{"compound": "amorphous InGaZnO_x (In/Ga/Zn molar ratio 2/1/2)", "system": "O atom (bonded to 3 In and 1 Zn; 2.54 Å from the defect) at interstitial H (charge -1; as H on metal; nearest metals Zn at 1.8 Å, In at 1.9 Å, Zn at 2.4 Å, In at 3.3 Å and Zn at 3.4 Å)", "method": "LAK on r²SCAN geometries", "remark": "such values missed their lab check; a learned potential made the glass; usually not the lowest form at this charge", "C_Q(¹⁷O) [MHz]": -3.81}
{"compound": "a-GaZnO (Ga:Zn = 1:2)", "system": "O atom (bonded to 1 Ga and 2 Zn at 1.83 to 1.97 Å), melt-quench model no. 1, without defects", "method": "LAK on r²SCAN geometries", "remark": "such values missed their lab check; a learned potential made the glass", "C_Q(¹⁷O) [MHz]": 3.55}